First-principles data

1. Bi1 Ir2 Sb1 Ti2 (space group P-4m2): DFT (r2SCAN) (remark: without LO-TO splitting) ω_max(Γ) 269 cm-1
2. La4 Sc1 (space group R-3m), at 1 GPa: PET-MAD-S 1.6 (machine-learned potential) (remark: without LO-TO splitting) ω_max(Γ) 133 cm-1
3. Lu1 Nb1 O8 Si2 (space group I-4m2): DFT (r2SCAN) (remark: without LO-TO splitting) ω_max(Γ) 1069 cm-1
4. Al2 As6 Ga5 Sb1 (space group R3m), +1% uniaxial strain along [11-20]: MACE-MPA-0 (machine-learned potential) (remark: without LO-TO splitting) ω_max(Γ) 331 cm-1
5. Pb1 Si3 Sn6 (space group R3m): GFN1-xTB (tight binding) (remark: without LO-TO splitting) ω_max(Γ) 343 cm-1
6. Pb1 S1 Se1 Zn1 (space group P6_3mc), at 1 GPa: rVV10 (remark: without LO-TO splitting) ω_max(Γ) 241 cm-1
7. MgCuNiAl (space group F-43m): PET-OMat-S (machine-learned potential) (remark: without LO-TO splitting) ω_max(Γ) 316 cm-1
8. Pd3 S5 Se1 (space group R3): rVV10 (remark: without LO-TO splitting) ω_max(Γ) 290 cm-1